First-principles data

| Crystal | Symmetry | System | Theory | Remark | Result |
|---|---|---|---|---|---|
| Mo | Im-3m | ordered alloy with Zr on 1 of 16 Mo sites, neutral Mo15Zr cell of symmetry Pm-3m, in tension along [100], other stresses relaxed | r2SCAN meta-GGA | - | transverse strain (perpendicular to the load and to [010], at 12.5% tensile strain) -3.2 %; transverse strain (perpendicular to the load and to [010], at 15% tensile strain) -4.1 %; transverse strain (perpendicular to the load and to [010], at 17.5% tensile strain) -5.0 % |
| Cu | Fm3̄m | stretched along [211], otherwise unconstrained | r2SCAN meta-GGA | past the first instability in r2SCAN | transverse strain (along [01-1], at 10% tensile strain) -2.8 %; transverse strain (along [01-1], at 12.5% tensile strain) -3.0 %; transverse strain (along [01-1], at 15% tensile strain) -3.2 %; transverse strain (along [01-1], at 17.5% tensile strain) -3.4 %; transverse strain (along [01-1], at 20% tensile strain) -3.5 %; transverse strain (along [01-1], at 22.5% tensile strain) -3.6 % |
| SiC | P6₃mc | 6H polytype, [101̄0] uniaxial tension, all other stress components zero | r2SCAN meta-GGA | - | transverse strain (along [-12-10], at 1% tensile strain) -0.2 %; transverse strain (along [-12-10], at 2.5% tensile strain) -0.4 %; transverse strain (along [-12-10], at 5% tensile strain) -0.8 %; transverse strain (along [-12-10], at 7.5% tensile strain) -1.0 %; transverse strain (along [-12-10], at 10% tensile strain) -1.2 %; transverse strain (along [-12-10], at 12.5% tensile strain) -1.3 % |
| W | Im-3m | ordered alloy with Ta on 1 of 16 W sites, neutral W15Ta cell of symmetry Pm-3m, in tension along [100], other stresses relaxed | r2SCAN meta-GGA | - | transverse strain (along [010], at 15% tensile strain) -4.3 %; transverse strain (along [010], at 17.5% tensile strain) -5.2 %; transverse strain (along [010], at 18.8% tensile strain) -5.6 %; transverse strain (along [010], at 20% tensile strain) -6.1 % |